Simulation summary

DFT-PBEsol run on NiRuCl6, 2D form finished: VBM depth below vacuum = 6.3 eV
DFT (LDA) run on HfZrS4, sheet, +3% biaxial strain in its plane finished: VBM depth below vacuum = 6.8 eV
DFT-r2SCAN run on P, 2D form, uniaxial strain εxx = +0.8%, x ∥ shortest lattice vector finished: VBM depth below vacuum = 5.1 eV
DFT-PBE run on ordered HfS1.5Se0.5, 2D form finished: VBM depth below vacuum = 6.0 eV
revTPSS run on GaAuBr4, 2D form finished: VBM depth below vacuum = 5.5 eV
r2SCAN+D3(BJ) run on ordered GaSe0.25S0.75, 2D form (remark: doubtful) finished: VBM depth below vacuum = 6.4 eV
DFT-HSE06 run on InBr, 2D form finished: VBM depth below vacuum = 5.5 eV
DFT-r2SCAN run on BSb, sheet finished: VBM depth below vacuum = 4.7 eV
DFT-PBE run on SnO, sheet, +4% uniaxial strain along a shortest lattice vector finished: VBM depth below vacuum = 5.2 eV
rSCAN run on ZrS2, 2D form finished: VBM depth below vacuum = 7.2 eV
DFT-HSE06 run on SbBiSeTe2, 2D form (remark: doubtful) finished: VBM depth below vacuum = 5.4 eV
LAK run on SbI3, 2D form finished: VBM depth below vacuum = 6.3 eV
DFT-r2SCAN run on CuF2, 2D form finished: VBM depth below vacuum = 8.0 eV
PW91 run on Mg2GeBr6, sheet, on the lattice of Mg2SnBr6 finished: VBM depth below vacuum = 6.8 eV
DFT-HSE06 run on ordered Ge0.5Sn0.5Se2, 2D form finished: VBM depth below vacuum = 6.2 eV
DFT-PBEsol run on MnBiSbTe4, sheet finished: VBM depth below vacuum = 4.6 eV
HSE06@PBE run on Mo3S4Se2, 2D form (remark: doubtful) finished: VBM depth below vacuum = 5.5 eV
DFT-HSE06 run on CrI2, 2D form finished: VBM depth below vacuum = 6.1 eV
DFT-r2SCAN run on Ga4Se3S, sheet (remark: doubtful) finished: VBM depth below vacuum = 6.2 eV
DFT-HSE06 run on ordered In0.5Ga0.5Se, 2D form, isotropic in-plane strain of +1.5% (remark: doubtful) finished: VBM depth below vacuum = 6.3 eV
DFT-PBEsol run on TiSnS4, sheet, +4.8% biaxial strain in its plane finished: VBM depth below vacuum = 6.6 eV
LAK run on ordered PbS0.5Se0.5, 2D form (remark: doubtful) finished: VBM depth below vacuum = 4.4 eV
rev-vdW-DF2 run on SnGeS2, sheet, on the lattice of SnGeSe2 finished: VBM depth below vacuum = 5.5 eV
HSE06@PBE run on Sb3InSe2Te4, 2D form, uniaxially strained in-plane by -0.75%, normal to a shortest lattice vector (remark: doubtful) finished: VBM depth below vacuum = 5.1 eV
DFT-PBE run on PtSnS2Se2, 2D form, isotropic in-plane strain of +2.4% (remark: doubtful) finished: VBM depth below vacuum = 6.1 eV
DFT-PBE run on Bi2ScIn3Sb2Te12, sheet, +3% biaxial strain in its plane finished: VBM depth below vacuum = 5.3 eV
DFT-HSE06 run on VBiBr6, 2D form, uniaxial strain εxx = +2%, x ∥ shortest lattice vector finished: VBM depth below vacuum = 7.5 eV
DFT-PBE run on VSSe, 2D form, cell parameters taken from MoSSe (remark: doubtful) finished: VBM depth below vacuum = 5.8 eV
DFT (LDA) run on ScSbSe2Te, sheet (remark: doubtful) finished: VBM depth below vacuum = 4.7 eV
HSE06@PBE run on HfS2, sheet finished: VBM depth below vacuum = 6.8 eV
PBE+D3(BJ) run on InBi2Sb3S9, 2D form (remark: doubtful) finished: VBM depth below vacuum = 5.7 eV
DFT-PBEsol run on PbO, 2D form, uniaxial strain εxx = +1%, x ∥ shortest lattice vector finished: VBM depth below vacuum = 4.7 eV